{"formula": "As2Te2S", "sg": "No. 12", "xc": "r2SCAN+D3(BJ)", "average bond length from Te to its 3 closest atoms [Å]": 2.809, "average bond length from S to its 3 closest atoms [Å]": 2.552}
{"formula": "W4Te7S", "sg": "Pm", "xc": "r2SCAN+D3(BJ)", "average bond length from Te to its 3 closest atoms [Å]": 2.747, "average bond length from S to its 3 closest atoms [Å]": 2.550}
{"formula": "Sn4Te3S", "sg": "Cmc21", "xc": "r2SCAN+rVV10", "average bond length from Te to its 3 closest atoms [Å]": 2.983}
{"formula": "Al2Te2S3", "sg": "No. 12", "xc": "r2SCAN+D3(BJ)", "average bond length from Te to its 3 closest atoms [Å]": 2.670}
{"formula": "Hf2Ta2Se2TeS5", "sg": "Cm", "xc": "r2SCAN+rVV10", "average bond length from Te to its 3 closest atoms [Å]": 2.828, "average bond length from S to its 3 closest atoms [Å]": 2.504}
{"formula": "Pt5PdTe12", "sg": "No. 12", "xc": "r2SCAN+D3(BJ)", "average bond length from Te to its 3 closest atoms [Å]": 2.691}
{"formula": "TiCr2TeS5", "sg": "No. 8", "xc": "rVV10", "average bond length from Te to its 3 closest atoms [Å]": 2.777, "average bond length from S to its 3 closest atoms [Å]": 2.394}
{"formula": "In2TeSe", "sg": "No. 10", "xc": "r2SCAN+D3(BJ)", "average bond length from Te to its 3 closest atoms [Å]": 2.832, "average bond length from Se to its 3 closest atoms [Å]": 2.666}
{"formula": "KScTeS", "sg": "No. 12", "xc": "r2SCAN", "average bond length from Te to its 3 closest atoms [Å]": 2.952}
{"formula": "TaSn2S3Te3", "sg": "No. 8", "xc": "r2SCAN+D3(BJ)", "average bond length from Te to its 3 closest atoms [Å]": 2.895}
{"formula": "HfZrTaTeSe5", "sg": "No. 8", "xc": "r2SCAN+D3(BJ)", "average bond length from Te to its 3 closest atoms [Å]": 2.843, "average bond length from Se to its 3 closest atoms [Å]": 2.652}
{"formula": "Mo4S2Te5Se", "sg": "No. 6", "xc": "r2SCAN+rVV10", "average bond length from Te to its 3 closest atoms [Å]": 2.719, "average bond length from Se to its 3 closest atoms [Å]": 2.534}
{"formula": "NbTi2TeSe5", "sg": "No. 8", "xc": "r2SCAN+rVV10", "average bond length from Te to its 3 closest atoms [Å]": 2.772, "average bond length from Se to its 3 closest atoms [Å]": 2.569}
{"formula": "Nb2Pt2S4Te3Se", "sg": "P1", "xc": "r2SCAN+D3(BJ)", "average bond length from Te to its 3 closest atoms [Å]": 2.780}
{"formula": "NbTi2Te6", "sg": "No. 12", "xc": "r2SCAN+rVV10", "average bond length from Te to its 3 closest atoms [Å]": 2.778}
{"formula": "monoclinic arsenic telluride", "xc": "r2SCAN+D3(BJ)", "average bond length from Te to its 3 closest atoms [Å]": 2.819}